Compound, Symmetry, Method, Remark, "Calculated direct gap E_g,dir [eV]"
ordered AlP₀.₅As₀.₅, "Pmn2₁, #31", HSE, -, 2.095
ordered W₀.₅Mo₀.₅O₃, "P4/nmm, #129", HSE06@PBE, -, 1.797
Ga₂AlAs₃, "Cm, #8", MS2, -, 1.238
CuGaAsCl, I212121, HSE, "doubtful: the step to a band edge, which was taken from another method's bands, may not hold here", 1.376